Calculated properties

* α-cristobalite SiO2(101) surface with 4.9 single silanol groups per nm², band of the N-H stretch of NH bonded to Mo and N (mixed with the symmetric N-H stretch of weakly hydrogen-bonded NH2 bonded to N; one mode per cell) at the reacting site after the step O-MoCl4* + N2H4 → O-MoCl3(NHNH2)* + HCl (earlier: MoCl5 binds at O-H and loses Cl as HCl), cell covering 1.6 square nanometres: PBEsol (remark: the product may have lower forms) average interatomic distance in the bonds that stretch 1.032 angstrom